DFT results

With MACE-MPA-0 (machine-learned potential), we obtain for a (100)-oriented surface of CoSi (cobalt silicide) (space group Pnma) (d_slab = 7.9 Å) a surface energy of 2.40 J/m2. Calculations on Bi incorporated on the Sr sublattice in Sr3FeN3 (strontium iron nitride) (space group P63/m) (substitution level 1/12) with hybrid DFT (HSE06) (remark: doubtful: it includes the strain energy of another functional's geometry) yield a substitution energy of 2.34 eV. With DFT (PBEsol), we obtain for a neutral vacancy on the Nb sublattice (site 1 of 3) in Nb-Ru compound Nb5Ru (space group P4/mmm) (cell size N_atoms = 24) a density of states within about 0.4 eV of the Fermi level of 0.842 states/eV per atom. Calculations on a neutral vacancy on the Co sublattice in Ir-Co-Al compound Ir2CoAl3 (space group P4/mmm) (relative to the pure elements, supercell of 24 atoms) with DFT (PBEsol) yield a formation energy of 1.32 eV. With DFT (r2SCAN), we obtain for a (110)-oriented surface of Ta-W-Mo compound TaW2Mo (space group Fm-3m) (d_slab = 4.5 Å) a work function of 4.54 eV. Calculations on ScAgZrSe4 (scandium silver zirconium selenide) (space group Imma) with optB86b-vdW yield a calculated gap between filled and empty levels of 0.188 eV. Calculations on a film with its surfaces parallel to the (010) planes of Ba-Rh-In compound BaRh2In5 (slab thickness of about 8 Å, indexed in the ordered cell, In atoms nearest the surface replaced with Ga) with hybrid DFT (HSE06) yield a density of states within about 0.2 eV of the Fermi level of 0.425 states/eV per atom. With DFT (PBEsol), we obtain for D03 Mg3Pr a magnetic moment of 0.59 μB/atom. Calculations on neutral interstitial Rh in Sc2Rh5P2 (scandium rhodium phosphide) (space group P4/mmm) (relative to the pure elements, supercell of 36 atoms) with PET-OMat-S (machine-learned potential) yield a formation energy of 2.05 eV. With PET-OMat-S (machine-learned potential), we obtain for a (111)-oriented surface of Cs2MnBr6 (cesium manganese bromide) (space group Fm-3m) (d_slab = 12.2 Å) a surface energy of 0.04 J/m2. With HSE12s, we obtain for As incorporated on the Sb sublattice (site 1 of 3) in Al2PSb (space group Cm) (16.7% As-doped) a calculated widest gap near the Fermi level of 1.382 eV and a calculated gap between filled and empty levels of 1.382 eV. Calculations on a sheet of Ge4SSe3 with PBEsol+SOC yield an ionization potential of 4.33 eV. Calculations on Ca2GeS4 (space group Fddd) with DFT (r2SCAN) yield a calculated band gap of 2.45 eV. With DFT (r2SCAN), we obtain for the (001) surface of Ni8Sn2Sb (space group Immm) (10.9 Å film) a mean distance to the nearest neighbour of 2.507 Å, a distance between the film's outermost nuclei of 9.168 Å and a shortest distance between two atoms of 2.478 Å. Calculations on a neutral Ag-on-In antisite in Au-Ag-In compound AuAg6In2 (space group C2/m) (relative to the pure elements, supercell of 36 atoms) with SOGGA (remark: doubtful: it includes the strain energy of another functional's geometry) yield a formation energy of 0.52 eV. Calculations on Li incorporated on the Ni sublattice in Ru-Rh-Ni-Al compound RuRh2NiAl4 (space group Amm2) (substitution level 1/4) with SOGGA (remark: doubtful: it includes the strain energy of another functional's geometry) yield a substitution energy of 1.02 eV. With BEEF-vdW, we obtain for a (110)-oriented surface of Sc-Co-Pd compound Sc3Co2Pd (space group P4/mmm) (d_slab = 4.4 Å) (remark: doubtful: it includes the strain energy of another functional's geometry) a surface energy of 1.46 J/m2. With GFN1-xTB (tight binding), we obtain for Nb3Mo9S6As2Se16 (space group Cm) (far configuration) a density of states within about 0.4 eV of the Fermi level of 0.670 states/eV per atom. Calculations on a neutral Pt-on-Si antisite (site 4 of 8) in Ti6PtNiSi8 (titanium platinum nickel silicide) (space group Pm) (cell size N_atoms = 32) with DFT (r2SCAN) yield a density of states within about 0.4 eV of the Fermi level of 0.590 states/eV per atom. With optPBE-vdW, we obtain for a neutral La vacancy in Sr2LaMn2O7 (space group I4mm) (48-atom cell, from the pure elements) (remark: doubtful: it includes the strain energy of another functional's geometry) a formation energy of 7.38 eV. Calculations on As incorporated on the O sublattice in Mg2SiO4 (space group Fd-3m) (substitution level 1/16) with DFT (r2SCAN) yield a mean distance from the doped site to its nearest neighbour of 2.154 Å and a change in volume per atom of 9.465 %. Calculations on Ti substituting for Nb (next to 8 Nb) in Nb3Ru (space group Fm-3m) (1 in 24) with PET-OMat-S (machine-learned potential) yield a substitution energy of 0.02 eV. With HSE03, we obtain for a (11-20)-oriented surface of Cr-Rh compound CrRh3 (space group P-6m2) (d_slab = 4.0 Å) a calculated band gap of 0.00 eV. Calculations on the La-Co-Au compound La5CoAu2 (space group Pbam) with MACE-MPA-0 (machine-learned potential) (remark: doubtful: it relaxed to a cell whose proportions differ from the given one's by over 8%) yield a formation energy of -0.49 eV/atom. With DFT (r2SCAN), we obtain for ZrMoSi (zirconium molybdenum silicide) (space group Pnma) a formation energy of -0.77 eV/atom. Calculations on Nb2NiPtSi4 (space group P-4m2) with DFT (r2SCAN) yield a density of states within about 0.4 eV of the Fermi level of 0.512 states/eV per atom and an energy of mixing from NbNiSi2 and NbPtSi2 in the P4/nmm structure of -22.66 meV/atom. Calculations on monoclinic Ba2BiSbO6 with r²SCAN+D4 (remark: doubtful: it includes the strain energy of another functional's geometry) yield a formation energy of -2.29 eV/atom. Calculations on a (010)-oriented surface of Ca-Ag-Cu compound Ca2AgCu2 (space group C2/c) (d_slab = 8.4 Å) with HSEsol yield a work function of 3.14 eV. With DFT (r2SCAN), we obtain for a (0001)-oriented surface of Ir-In compound Ir2In3 (space group P-3m1) (d_slab = 5.5 Å) a surface energy of 1.16 J/m2. With AM05, we obtain for L21 TaCo2Al (remark: doubtful) a spin polarisation near the Fermi level of -7.24 %. Calculations on Sr3Al2O6 (space group I4/mmm) with r²SCAN+D4 yield a formation energy of -3.21 eV/atom. Measurements on Sr3Al2O6 (Pa-3) find a formation enthalpy of -844.79 kcal/mol (298 K). Calculations on Sn incorporated on the As sublattice in scheelite-type LaAsO4 (substitution level 1/4) with r²SCANh yield a calculated widest gap near the Fermi level of 4.924 eV, a calculated gap between filled and empty levels of 0.000 eV, a net spin moment of the cell of 1 μB and a largest spin moment on one atom of 0.164 μB.